When C18H24Br4I2S8 [#12] is calculated with r2SCAN+rVV10 shifted to the HSE06 gap, the calculated absorption threshold measured from the band-gap energy is 0.12 eV, the energy at which direct absorption first reaches 10 per micrometre is 1.05 eV, the optical absorption coefficient for vertical transitions at a wavelength of 589 nm is 0.014 per μm and the ideal solar cell efficiency for a 0.5 μm thick absorber with direct absorption only is 11.7 %.
When Ag2BeSnSe4 [#121] is calculated with r2SCAN+rVV10 shifted to the HSE06 gap, the calculated absorption threshold measured from the band-gap energy is 0.00 eV, the energy at which direct absorption first reaches 10 per micrometre is 1.78 eV, the optical absorption coefficient for vertical transitions at a wavelength of 589 nm is 8.1 per μm and the ideal solar cell efficiency for a 0.5 μm thick absorber with direct absorption only is 24.0 %.